| Crystal | System | Functional | Remark | Result |
|---|---|---|---|---|
| In atom occupying an Zr site in amorphous Ru50Zr50 | avg. over sites | DFT-r2SCAN | not checked against measurements; a learned potential made the glass; only 1 site gave a value; sites were chosen for an easy hop of the host's atom | binding energy with an adjacent zirconium vacancy, positive when binding is favorable 0.12 eV; E_m into a neighbouring V_Zr 0.31 eV |
| Ag atom occupying an Zr site in amorphous ZrB2 | avg. over sites | RPBE on r2SCAN geometries | not checked against measurements; a learned potential made the glass; some hops differ from the host atom's; sites were chosen for an easy hop of the host's atom | binding energy with an adjacent zirconium vacancy, positive when binding is favorable 0.32 eV |